First-principles data

At the PBE0-D3(BJ)/SMD//B3LYP-D4 level, the aqueous oxidation of the Ge-Si bond of GeHF2-SiH3 (a cluster model of SiGe) by HO2⁻ (3 further explicit waters, etchant at 1 mol/L, multistep oxidation) (remark: this method missed its lab check; counts from a minimum that may not be reached; ωB97M-V's barriers for Ge and SiGe are far above those from measured etch rates) shows a lg(k/s⁻¹) per bond from Eyring theory at 25 °C and c(etchant) = 1 mol/L of 2.4.

At the PBE0-D3(BJ)/SMD//B3LYP-D4 level, the aqueous cleavage of the Si-O bond of Si(OSiH3)2(CH3)-OSiH3 (a cluster model of a low-k organosilicate) by H3PO4 with H3O⁺ (3 further explicit waters, etchant at 1 mol/L, its parts already together, direct path with no adduct) (remark: this method missed its lab check; the change with temperature is unreliable) shows a log10 of the per-bond transition state theory rate in s⁻¹ at 80 °C with 1 M preformed etchant complex of -0.7 and a log10 of the per-bond transition state theory rate in s⁻¹ at 160 °C with 1 M preformed etchant complex of -0.1.

According to ωB97M-V/C-PCM//B3LYP-D4, wet-chemical oxidation of the Si-Si bond in the silicon model cluster SiH3-SiH3 by aqueous H2O2 (+1 explicit H2O, [etchant] = 1 M, one-step oxidation mechanism) (remark: this method missed its lab check; the change with temperature is unreliable) has a lg(k/s⁻¹) per bond from Eyring theory at 80 °C and c(etchant) = 1 mol/L of -9.7.

At the LC-ωPBE-D3(BJ)/SMD//B3LYP-D4 level, F⁻ cleavage of Si-C in SiF3-CF3(aq), a cluster model of a low-κ film as made or after plasma (plus 3 explicit H2O, etchant conc. 1 M, proceeding associatively) (remark: this method missed its lab check; the change with temperature is unreliable) shows a lg(k/s⁻¹) per bond from Eyring theory at 80 °C and c(etchant) = 1 mol/L of -5.3.

At the PBE0-D3(BJ)/SMD//B3LYP-D4 level, Zr–O bond cleavage in Zr(OH)3-OZr(OH)3 (a cluster model of ZrO2) by H3PO4 in aqueous solution (6 added explicit waters, c(etchant) = 1 mol/L, via initial addition of the new group to the metal) (remark: this method missed its lab check; the change with temperature is unreliable; the metal has fewer neighbors than in many solids, so may react far more easily than its film; the metal may hold too few waters; ωB97M-V's barriers on metals are below measured ones; forms with a further bridge, which can be much lower, were left out) shows a lg(k/s⁻¹) per bond from Eyring theory at 80 °C and c(etchant) = 1 mol/L of 4.6 and a lg(k/s⁻¹) per bond from Eyring theory at 160 °C and c(etchant) = 1 mol/L of 6.0.

At the r2SCAN-D4/SMD//B3LYP-D4 level, the oxidation of the Si–Ge bond in SiH3-GeH3 (a cluster model of SiGe) by aqueous H2O2 in the presence of F⁻ (stepwise oxidation mechanism, with 3 additional explicit waters, etchant as a preformed complex at 1 M) (remark: this method missed its lab check; the change with temperature is unreliable; ωB97M-V's barriers for Ge and SiGe are far above those from measured etch rates) shows a log10 of the per-bond transition state theory rate in s⁻¹ at 80 °C with 1 M preformed etchant complex of 1.9.

According to r2SCAN-D4/SMD//B3LYP-D4, Si–Si bond rupture in aqueous medium with OH⁻ as the etching species (silicon represented by the cluster Si(SiH3)2(OH)–SiH3) (no additional explicit H2O molecules, 1 mol/L etchant, associative route) (remark: this method missed its lab check; the change with temperature is unreliable; with so few waters the barrier may be far off) has a lg(k/s⁻¹) per bond from Eyring theory at 80 °C and c(etchant) = 1 mol/L of 3.0.

At the ωB97M-V/C-PCM//B3LYP-D4 level, the aqueous cleavage of the Ge-Ge bond of GeH2-Ge on an edge of a ten-atom cage cut from germanium and capped with H, as on a (100) face (a cluster model of germanium) by F⁻ (reactants plus 3 explicit H2O, etchant conc. 1 M, direct non-adduct route) (remark: this method missed its lab check; the change with temperature is unreliable; ωB97M-V's barriers for Ge and SiGe are far above those from measured etch rates) shows a lg(k/s⁻¹) per bond from Eyring theory at 80 °C and c(etchant) = 1 mol/L of -11.1.

At the PBE0-D3(BJ)/SMD//B3LYP-D4 level, the aqueous cleavage of the Si-Si bond of Si(SiH3)2F-SiH3 (a cluster model of silicon) by NH2O⁻ (3 further explicit waters, etchant at 1 mol/L, associative path) (remark: this method missed its lab check; the change with temperature is unreliable; rough, as its top isn't a saddle) shows a lg(k/s⁻¹) per bond from Eyring theory at 80 °C and c(etchant) = 1 mol/L of 2.7.

At the r2SCAN-D4/SMD//B3LYP-D4 level, Si–Si bond rupture on H₂O attack in aqueous medium (silicon represented by the cluster SiF3–Si(OH)3) (pure water, 3 explicit water molecules added, via the associative pathway) (remark: this method missed its lab check; the change with temperature is unreliable) shows a log₁₀(k_TST/s⁻¹) per bond (pure H₂O, 80 °C) of -1.3 and a log₁₀(k_TST/s⁻¹) per bond (pure H₂O, 160 °C) of -0.4.

At the DLPNO-CCSD(T)/CBS//B3LYP-D4 plus ωB97M-V/SMD solvation level, Si-N bond cleavage in Si(NH2)2(OH)-NH2 (silicon nitride cluster model) by HO2⁻ in water, O-O bond of HO2⁻ retained (plus 3 explicit H2O, etchant conc. 1 M, proceeding associatively) (remark: this method missed its lab check; the change with temperature is unreliable; ωB97M-V's Si-N barriers are far below those from measured etch rates) shows a lg(k/s⁻¹) per bond from Eyring theory at 80 °C and c(etchant) = 1 mol/L of 5.4.

According to PBE0-D3(BJ)/SMD//B3LYP-D4, the aqueous cleavage of the Si-O bond of Si(OH)2-O in the ring Si(OH)2O(SiH2O)3 (a cluster model of SiO2) by HF with HCl (1 M pre-complexed etchant, +3 explicit H2O, associative route) (remark: this method missed its lab check; the change with temperature is unreliable) has a log10 of the per-bond transition state theory rate in s⁻¹ at 80 °C with 1 M preformed etchant complex of 2.3.

At the PBE0-D3(BJ)/SMD//B3LYP-D4 level, Si–O bond cleavage in SiF3-OSn(OH)3 (tin silicate cluster model) by HF with H3O⁺ in aqueous solution (1 M pre-complexed etchant, +3 explicit H2O, associative route) (remark: this method missed its lab check; the change with temperature is unreliable; the metal has fewer neighbors than in many solids, so may react far more easily than its film; the metal may hold too few waters; forms with a further bridge, which can be much lower, were left out) shows a log10 of the per-bond transition state theory rate in s⁻¹ at 80 °C with 1 M preformed etchant complex of 8.2.

According to PBE0-D3(BJ)/SMD//B3LYP-D4, the aqueous cleavage of the Si-H bond of Si(OH)-H on an edge of a ten-atom cage cut from silicon and capped with H, as on a (100) face (a cluster model of silicon) by acid hydrolysis with H3O⁺ (reactants plus 3 explicit H2O, etchant conc. 1 M, direct non-adduct route) (remark: this method missed its lab check; the change with temperature is unreliable; probably too high, as the hydronium must stay beside the bond) has a lg(k/s⁻¹) per bond from Eyring theory at 80 °C and c(etchant) = 1 mol/L of -5.2 and a lg(k/s⁻¹) per bond from Eyring theory at 160 °C and c(etchant) = 1 mol/L of -3.5.

According to LC-ωPBE-D3(BJ)/SMD//B3LYP-D4, the reaction of the SiGe model cluster GeH(OH)2-SiH3 with OH⁻ and N(CH3)4⁺ in water that breaks the Ge–Si bond (1 M pre-complexed etchant, +3 explicit H2O, associative route) (remark: this method missed its lab check; the change with temperature is unreliable; ωB97M-V's barriers for Ge and SiGe are far above those from measured etch rates) has a log10 of the per-bond transition state theory rate in s⁻¹ at 80 °C with 1 M preformed etchant complex of -1.7.

According to PBE0-D3(BJ)/SMD//B3LYP-D4, F⁻-mediated splitting of MoO2(OH)-OMoO2OH (MoO3 model cluster) at its Mo–O bond under aqueous conditions (1 M etchant, no further explicit water, pathway beginning with the metal binding the incoming group) (remark: this method missed its lab check; the change with temperature is unreliable; the vibrations don't confirm a saddle; the metal has fewer neighbors than in many solids, so may react far more easily than its film; the metal may hold too few waters; with so few waters the barrier may be far off; ωB97M-V's barriers on metals are below measured ones; forms with a further bridge, which can be much lower, were left out) has a lg(k/s⁻¹) per bond from Eyring theory at 80 °C and c(etchant) = 1 mol/L of 10.0.